compound  space group  system  method  D(E) averaged from about 0.4 eV below to about 0.4 eV above E_F [states/eV per atom]
monoclinic ordered Hf0.875Ti0.125C  C2/m, No. 12  neutral antisite Ti on the Hf sublattice (site 1 of 4), 32-atom cell  DFT (LDA)  0.157